Task: estimate the r2SCAN+rVV10 result for a surface Ta atom (bonded to 10 Ta, and to F and 3 C of the adsorbate; 0.1 Å above the adsorbate-free surface's top heavy atom) beside reacted hexafluorobutadiene (split into 4 × F (on Ta) and C4F2 (on Ta)) on adsorbate-free Ta(110) (coverage 0.81 per nm²) (remark: other products may be lower).
Answer: minimum bond distance r_min(Ta–Ta) 2.83 angstrom, longest Ta–Ta bond length 3.34 angstrom, interatomic distance of the Ta-F bond (substrate to adsorbate) 2.22 angstrom, shortest Ta–C_ads bond distance 2.28 angstrom and longest Ta–C bond length to the adsorbate 2.59 angstrom